Simulation summary

B2 HoMg(111)/rhombohedral Al2O3(0001); r²SCAN+rVV10; shortest distance across the interface 2.40 Å; interfacial dipole energy 0.84 eV
MgSe0.3125S0.6875/Ge heterojunction on a (110) Ge substrate; HSE06+SOC (remark: this method failed a lab check: barrier for electrons); conduction-band edge of Ge above that of MgSe0.3125S0.6875 -0.443 eV
Ag(001) on GeO2(100) (rutile structure); r²SCAN+rVV10 (remark: this method failed a lab check: a work of adhesion's change between two substrates); W_sep 0.68 J/m2; work of adhesion (limited to the metal's work of cohesion) 0.68 J/m2; Young–Dupré contact angle 118 deg
HfGe2 on O-terminated diamond(001); r²SCAN with HSE06 band edges (remark: this method failed its lab check); electron Schottky barrier 2.88 eV; hole Schottky barrier 2.42 eV
cubic LaP(100)/hexagonal AlN(10-10); r²SCAN+rVV10; W_sep 1.10 J/m2; shortest distance across the interface 2.49 Å; interfacial dipole energy -0.58 eV
antimony replacing silicon at the interface between PtSi(001) and Si(001), 0.84×10¹⁴/cm²; HSE06 (remark: an idealized interface; the same calculation in r2SCAN failed its lab check); electron barrier change due to interface doping, ΦBn(doped) − ΦBn(clean) -0.23 eV
orthorhombic La3TaO7(100)/tetragonal SrTiN2(001) heterojunction; r²SCAN+rVV10 with HSE06 band edges; valence-band edge of La3TaO7 above that of SrTiN2 -1.84 eV; conduction-band edge of La3TaO7 above that of SrTiN2 1.17 eV
largely disordered Ca3Ba/HfO2 interface, interfacial oxygen 2 nm⁻²; r²SCAN with HSE06 band edges (remark: a learned potential made the glass; doubtful); hole Schottky barrier 4.656 eV